Calculated properties

[PBEsol] zincblende ZnS(110) surface with one H2S adsorbed per surface Zn atom and 1/3 of the molecules dissociated to SH + H, band of the less bonded S-H stretch of hydrogen-bonded SH2 bonded to Zn (one mode per cell) at the reacting site before the step S-H* + SiMe3(NMe2) → S-SiMe3* + HNMe2, cell covering 1.2 square nanometres: bond length averaged over the stretching bonds = 1.391 angstrom
[PBEsol on HSE06 geometries] wurtzite AlN (space group P63mc), Li on Al's site next to a vacancy of N, charge -2, spin 1/2, about Cs symmetry, nucleus: Li with 3 N at 1.98 to 2.02 Å, part of the defect, 3.14 Å from the atom with the most spin: contact hyperfine coupling to the lithium-7 nucleus = -0.26 MHz, anisotropic ⁷Li hyperfine constant b (A∥ = a + 2b) = 0.58 MHz, ⁷Li quadrupole coupling constant (QCC) = -0.26 MHz, integrated spin magnetization in the atom's Voronoi volume = 0.021 electrons
[RPBE + dilute-defect thermodynamics] tetragonal WSi2 (tungsten disilicide) (space group I4/mmm, #139), Si_W (remark: not checked against measurements; may not be converged with the cell's size): apparent defect formation energy at 300 °C, stoichiometric composition = 3.62 eV, effective formation energy at 300 °C with 0.2 at.% excess Si = 1.04 eV, effective formation energy at 300 °C with 0.2 at.% excess W = 8.35 eV
[PBEsol ΔSCF on r²SCAN+rVV10 geometries] Ru(0001) slab with H adatoms in threefold fcc sites at full monolayer coverage, C atom (in C12H31MoN4, which has no bond to the surface; bonded to N and 3 C; one of 2 alike) of reacted Mo(NtBu)2(NMe2)2 (turned into C12H31MoN4 (with H from the slab, with no bond to the surface)), adsorbate coverage of 0.63 per nm² (remark: its lab check passed, but had no case like this; other products may be lower; the hole is probably overscreened in this small cell; a charge-transfer final state, so the main line may lie higher): C 1s binding energy (referenced to the Fermi level, calibrated to one measured line) = 286.77 eV
[PBE0-D3(BJ)//ωB97X-D3(BJ)] product adduct in the gas-phase ligand-exchange reaction of WH3(O)Cl with AlH3 to give WH4(O) and AlH2Cl, singlet spin state (remark: not checked against measurements): H_rel (298 K, separated reactants as zero) = -161.7 kJ/mol
[r²SCAN+rVV10//rev-vdW-DF2] reaction 13 ZrSi2(s) + Zr(CH3)2Cp2(g) → 14 ZrSi(s) + 12 SiC(s) + 8 H2(g) (remark: this method missed its lab check, putting depositions too far uphill): ΔE_elec of reaction = -7.31 eV, Gibbs free energy of reaction at 200 °C and 1 bar partial pressure of each gas = -11.67 eV, Gibbs free energy of reaction at 300 °C and 1 bar partial pressure of each gas = -12.25 eV, Gibbs free energy of reaction at 400 °C and 1 bar partial pressure of each gas = -12.83 eV
[rev-vdW-DF2 on r²SCAN+rVV10 geometries] non-crystalline La2O3, reaction La-O + HCl → La-Cl + H-O of one molecule with one La-O bond, at one 2.82 Å bond picked as typical, with the attacked La bonded to 6 O, and the leaving O to 5 La at angles of 81°, 85°, 93° and 175° to the bond (remark: the same calculation in r2SCAN+rVV10 missed its lab check on reaction energies; a learned potential made the glass; other bonds change too; the search is unsure in glasses with a metal; the molecule falls apart with no barrier; the attacked bond doesn't fully break): ΔrE relative to the infinitely separated molecule and glass, negative if exoergic = -1.55 eV
[r²SCAN+rVV10] perovskite-type SrZrO3 with 2 N and 1 vacancy, both on the O sublattice, per 8 formula units, lowest-energy configuration found, zero stress, space group P1, pseudocubic axes with a ≤ b ≤ c (remark: not checked against measurements; includes local shifts around the defects): mean polar displacement Δ_Zr along a = 0.008 angstrom, mean Zr polar displacement along the b axis = 0.005 angstrom, mean Zr polar displacement along the c axis = 0.017 angstrom
[PW6B95-D3(BJ)//ωB97X-D3(BJ)] gas-phase abstraction reaction of ZrF4 with GeH3 to give ZrF3 and GeH3F (remark: the same calculation in ωB97M-V missed its lab check on activation energies; the saddle lies below the separated products): ΔH‡(298 K) relative to separated reactants on the doublet surface = 75.1 kJ/mol
[optB88-vdW on rev-vdW-DF2 geometries] bare ZrN(100), ordered monolayer of the amine C18H39N (R-NH2 → RNH2*, R = octadecyl) (remark: not checked against measurements; a small difference, which magnifies errors): incremental reaction energy per added molecule (3.18 → 3.82 nm⁻², negative if exothermic) = -3.2 eV, incremental reaction energy per added molecule (3.82 → 4.77 nm⁻², negative if exothermic) = -2.3 eV
[RPBE at r²SCAN's lattice] 4H-SiC (space group P63mc), Al on Si's site next to B on C's site, 4H polytype, charge +4, C3v symmetry: mean separation of the defect's boron atom from 4 neighbouring carbon atoms = 1.760 angstrom
[RPBE] Ti atom adsorbed on Si-terminated C49-TiSi2(110), terminating atoms displaced, lowest energy found at the periodicity of the truncated bulk (remark: the same calculation in r2SCAN missed its lab check on pure metals' adatoms; its lowest form is Si vacancy plus Ti on Si's site plus 2 × Si adatom; a lower form of the defect may exist; uses lower magnetic states in which it wasn't relaxed; another, rearranged cut of this plane is lower; this form of the face wouldn't be stable in equilibrium): diffusion barrier Em along [001] = 1.43 eV, Arrhenius activation energy for diffusion (formation + migration) in direction [001], stoichiometric material at 300 °C = 2.06 eV, saddle-point energy for hopping along [001], referenced to the unreconstructed defect = 1.17 eV
[harmonic transition-state theory on RPBE//rev-vdW-DF2] N2O(ads) → N2(ads) + O(ads) on Mo(110) at an O precoverage of 10.7 nm⁻², 1.12 nm² of surface per periodic cell (remark: the layer has a lower arrangement that the search missed; the layer rearranges into a higher form than its reference, and a lower one may exist): lg(k_rev/s⁻¹) at 300 °C, site-normalised, unit coverages = -19.2, log10(reaction probability per collision from the gas) at 300 °C, site blocking by the layer ignored = -0.7
[ωB97M-V//r²SCAN+rVV10] Ru(EtCp)2 adsorbed on hydroxylated monoclinic HfO2(001), with 7.6 bridging OH per nm², intact molecule, surface coverage 0.95 nm^-2 (remark: not checked against measurements): adsorption energy (negative if bound) = -1.20 eV
[rev-vdW-DF2] the reaction SiH2I2* → SiH2I* + I* on Ni-terminated δ-Ni2Si(100) (axes b < a < c) precovered with 22.9 Ni per nm², 1.05 nm² cell (remark: this method missed its lab check on clean surfaces' barriers; it may split as it lands; the saddle is mainly another motion than the bond's breaking; further bonds break past the saddle): activation energy from the adsorbed reactant = 0.05 eV
[r2SCAN] interstitially incorporated Ir in amorphous Y2Si2O7, charge +1, Fermi level at the gap centre, ⟨lowest-energy site⟩ averaged over the simulation cells (remark: not checked against measurements; a learned potential made the glass; the glass settled further in some cells): solution energy with respect to elemental bulk Ir = 3.40 eV, solution energy (atomic Ir reference) = -3.71 eV
[HISS] O interstitial near the interfaces of Hf0.5Zr0.5O2 on SiO2 on Si(001), 2.6 Å into the amorphous SiO2 from interface 4, the lower (001) face of Si against SiO2, bonded to 1 O + 1 Si at charge 0, Fermi level at the VBM of Si, against O2 molecules (remark: one site in one model; not converged with the cell's size; not checked against measurements): defect formation energy in charge state 0 = 0.68 eV
[a mean-field microkinetic model on optB88-vdW//rev-vdW-DF2 (worse than guessing on published processes)] iridium thermal ALD on the Ir(100) surface by alternating IrF6 and NH3 pulses, doses: 10 Pa for 2 s then 100 Pa for 10 s, with 5 s purges (remark: this model missed its lab check; no growth of Ir; that may be false, as this functional puts deposition too far uphill): net growth per cycle (GPC) of Ir at 100 °C = -0.066 atoms/nm², net growth per cycle (GPC) of Ir at 300 °C = -0.046 atoms/nm²
[optB88-vdW//rev-vdW-DF2] AlH3F adsorbed on Al/Ru-terminated RuAl(110) (remark: the same calculation in rev-vdW-DF2 missed its lab check): formation energy, ΔE_form, using solid Al, HF gas and H2 gas as references = -4.03 eV
[PBEsol on r²SCAN geometries] cubic ScAl (space group Pm-3m, #221), Ir_Sc, chemical potentials bounded by the elemental phases or spontaneous vacancy formation, competing compounds not considered (remark: not checked against measurements; may not be converged with the cell's size): Ir impurity formation energy in the Sc-rich limit, referenced to bulk Ir = -0.04 eV, Ir impurity formation energy in the Al-rich limit, referenced to bulk Ir = -0.97 eV
[RPBE//rev-vdW-DF2] the reaction Ni(iPr-dad)2* → Ni(iPr-dad)* + iPr-dad* on Al/Ni-terminated NiAl(110) precovered with 0.6 iPr-dad per nm², 1.64 nm² cell, iPr-dad: 1,4-diisopropyl-1,4-diazabutadiene (remark: the path may rise further; only an estimate, as no saddle converged; the reactant is unbound in this method, so this means little): activation energy from the adsorbed reactant = 2.29 eV
[PBEsol ΔSCF on HSE06 geometries] amorphous HfO2 film on amorphous InGaZnO4, Hf atom (bonded to 8 O at 2.09 to 2.75 Å; 1.8 Å from the defect's centre; 1.2 Å into the amorphous HfO2 from the interface) at an O vacancy (charge +2; 1.9 Å into the amorphous HfO2 from the interface) in a stack (remark: atoms' shifts narrowly missed their lab check; one small model of the interface; includes a wider rearrangement of the stack; atoms move off their sites; the defect has rebonded away from its first site; the frozen core made Hf's shifts 21% too large in test molecules): Hf 4f core-electron binding energy shift (ΔCEBE), zeroed at the interior average of the amorphous HfO2 film without the defect = 0.36 eV, ΔE_init(Hf 4f) relative to the mean binding energy inside defect-free a-HfO2 = 0.43 eV, screening contribution to the Hf 4f binding-energy shift with respect to the average inside the a-HfO2 without the defect = -0.07 eV
[HSE06] wurtzite indium nitride (space group P6_3mc, #186), Br_N (remark: a further charge may be stable; this method missed its lab check): most positive stable charge = 2 e, minimum stable charge q_min = 0.00 e
[B3LYP-D4/C-PCM] water-solvated ScF2(H2O)-NHSc(OH)2(H2O), prior to attack on the bond marked by the dash: Sc-N bond distance (bond to the leaving group) = 2.152 angstrom
[HISS] oxygen-vacancy–sulfur complex near the interface of an amorphous HfO2 film on amorphous SiO2, d_int = 0.3 Å (in a-HfO2, from interface #1) (remark: one site in one model; includes a wider rearrangement of the stack; the same calculation in HSE06 missed its lab check): +2/0 trap level above the valence band edge of amorphous HfO2 = 2.12 eV
[binary-encounter-Bethe (BEB) theory on G0W0 levels//ωB97X-D3(BJ)] gaseous SrCp, name: (cyclopentadienyl)strontium (remark: this method missed its lab check): peak value of the total electron ionisation cross-section Q_ion = 17.5 Å²
[r²SCAN+rVV10] bare InP(110) facet, reaction TiCl4 → TiCl3* + Cl* (dissociative adsorption), cell cross-section 1.47 nm² parallel to the surface (remark: this method missed its lab check on barriers): activation barrier relative to the adsorbed state = 0.19 eV, ETS relative to separated reactants = -1.05 eV, reverse reaction barrier = 0.24 eV, overall barrier height, largest energy difference between any state and a later, higher one = 0.19 eV
[binary-encounter-Bethe (BEB) theory on G0W0 levels//ωB97X-D3(BJ)] gaseous Si(NMe2)(OMe)3, name: (dimethylamino)trimethoxysilane (remark: not checked against measurements): electron ionization (EI) cross-section peak energy = 80 eV
[LAK on r²SCAN geometries] amorphous Ga2O3 (a-Ga2O3), O atom (bonded to 3 Ga; to 2 Ga without the defect; 3.14 Å from the defect) at an O vacancy (charge 0; the missing O was bonded to 3 Ga; nearest metals Ga at 1.4 Å, Ga at 1.7 Å, Ga at 2.3 Å, Ga at 3.0 Å and Ga at 3.6 Å) (remark: such values missed their lab check; a learned potential made the glass): C_Q(¹⁷O) = 4.49 MHz
[ωB97M-V/SMD//B3LYP-D4] the aqueous oxidation of the Ge-Ge bond of GeH3-GeH3 (a cluster model of germanium) by H2O2 with HCl, 3 further explicit waters, etchant at 1 mol/L, its parts already together, one-step oxidation (remark: this method missed its lab check; probably too high, as this functional overestimates saddles with a long O-O bond): Gibbs free energy of activation from the separated reactants, 2 × Ge–O formed, Ge–Ge and O–O broken, H transferred, T = 25 °C = 152.8 kJ/mol
[DD-PBE0 on HSE06 geometries] corundum (aluminum oxide), (Mg_Al–Y_Al) defect complex, charge 0, spin 1/2, about C1 symmetry, nucleus: O with 4 Al at 1.86 to 1.99 Å, 2.55 Å from the atom with the most spin: isotropic part of the ¹⁷O hyperfine tensor = -7.07 MHz, anisotropic ¹⁷O hyperfine coupling constant b (A∥ = a + 2b) = -7.57 MHz, CQ(¹⁷O) = 1.98 MHz, integrated spin magnetization in the atom's Voronoi volume = 0.040 electrons
[one-shot HSE06 on r²SCAN+rVV10 orbitals and geometries] Pca2_1 ZrO2 (010) slab in vacuum (6 cation layers), P ∥ c, bare 2×1 surface cell (54 Å²), 1 Si_Zr in the outermost cation layer (remark: not checked against measurements): Si solution energy E_sol (α-cristobalite as source, monoclinic ZrO2 as by-product) = -0.165 eV per Si